DFT results

Zn4P6N12Se (space group I-43m) by B3PW91 => calculated largest energy gap near the Fermi level 6.109 eV, calculated ε(lowest unoccupied) − ε(highest occupied) 6.109 eV